Computed values

Compound, Space group, System, Method, Remark, Surface energy per unit area [J/m²]
BiTaO4, P-1, (1-10) surface, r2SCAN+rVV10, -, 1.0
Sc3InS, Pnma, (111) surface, r2SCAN+rVV10, -, 1.3
Sn2Zn2As3P, C2, (31-1)-oriented surface, r2SCAN+rVV10, may be polar, 0.9
NaGeSb, P63mc, (10-10)-oriented surface, DFT-r2SCAN, -, 0.6
Ga2MgGeN4, I-42m, (110)-oriented surface, DFT-r2SCAN, -, 2.0
hafnium telluride (Hf5Te), C2/m, (001)-oriented surface, DFT-r2SCAN, -, 1.1
A15 V3As, Pm-3n, (211)-oriented surface, DFT-r2SCAN, -, 2.3
Ca2PdZn2 intermetallic, Immm, (013)-oriented surface, r2SCAN+rVV10, -, 0.9
praseodymium cobalt germanide (PrCo2Ge2), I4/mmm, "(103)-oriented surface, treated as non-magnetic", DFT-r2SCAN, -, 1.4
cadmium bismuth arsenide (Cd3Bi4As2), P-1, (10-1)-oriented surface, r2SCAN+rVV10, -, 0.5
delta-molybdenum monocarbide, -, (100)-oriented surface, DFT-r2SCAN, -, 0.9
Mo3Pt2N, P4132, (221) surface, DFT-r2SCAN, -, 2.6
Ti2ON2, P1, (111) surface, DFT-r2SCAN, -, 1.2
C54-titanium disilicide, -, (001)-oriented surface, DFT-r2SCAN, -, 2.0
scandium tantalum nitride (ScTaN2), P63/mmc, (0001)-oriented surface, r2SCAN+rVV10, -, 3.5
GeSi2S6, C2/c, (20-1)-oriented surface, DFT-r2SCAN, -, 0.2
Hf3Zn3N, Fd-3m, (311) surface, DFT-r2SCAN, -, 2.1
TaSi15C16, Cm, (101)-oriented surface, DFT-r2SCAN, -, 2.3
NiAl2 intermetallic, I4/mmm, "(100)-oriented surface, treated as non-magnetic", DFT-r2SCAN, -, 1.7
ScRhSb, F-43m, (331) surface, DFT-r2SCAN, -, 1.3
lanthanum aluminum silicide (LaAlSi), I41md, (101)-oriented surface, DFT-r2SCAN, -, 1.2
titanium copper silicide (Ti2CuSi2), C2/m, (10-1)-oriented surface, DFT-r2SCAN, -, 2.0
AlSiTe3, P-31m, (10-13)-oriented surface, r2SCAN+rVV10, -, 0.2
ThFe3Al2 intermetallic, P6/mmm, (11-20)-oriented surface, DFT-r2SCAN, -, 1.8
CdAg2GeTeSe3, Cm, (221)-oriented surface, r2SCAN+rVV10, -, 0.4
NaHgGe, P21/c, (010) surface, DFT-r2SCAN, -, 0.5
CoTeO3 (cobalt(II) tellurite), Pnma, (110)-oriented surface, DFT-r2SCAN, -, 0.5
W31In intermetallic, Fm-3m, (311)-oriented surface, DFT-r2SCAN, -, 3.8
ZrTiMo, Imma, (100) surface, DFT-r2SCAN, -, 2.2
lithium rhenium nitride (Li5ReN4), Pmmn, (110)-oriented surface, DFT-r2SCAN, -, 1.0
CoTi4S8, C2/m, (11-1) surface, DFT-r2SCAN, -, 0.5
Cr2Rh3, I4/mmm, (001) surface, r2SCAN+rVV10, -, 2.4